compound  system  theory  remark  result
CdTe (F-43m) at a substitutional Na doping level of 9.0×10²⁰ cm⁻³ (Cd-site dopant fraction x = 6.25%)  neutral dopants in a periodic supercell, lattice constants fixed at the undoped r2SCAN+rVV10 values, without SOC  TASK on r²SCAN geometries  not checked against measurements  number of free holes per dopant 1
BP (F-43m) at 6.25% Si occupancy of the P site (2.7×10²¹ Si atoms per cm³)  neutral dopants in a periodic supercell, undoped r2SCAN lattice parameters, without SOC  r²SCAN  not checked against measurements  number of free holes per dopant 1
ZnSe (F-43m) at a substitutional Na doping level of 6.9×10²⁰ cm⁻³ (Zn-site dopant fraction x = 3.12%)  neutral dopants in a periodic supercell, undoped r2SCAN lattice parameters, without SOC  HSE06 on r²SCAN geometries  not checked against measurements  number of free holes per dopant 1; calculated band gap of the undoped host 2.381 eV
InAlP2 (P-4m2) with Zn on 6.25% of the Al sites (6.8×10²⁰ cm⁻³)  ordered alloy, periodic array of neutral dopants, at the undoped r2SCAN lattice, no spin-orbit coupling  r²SCAN  not checked against measurements  number of free holes per dopant 1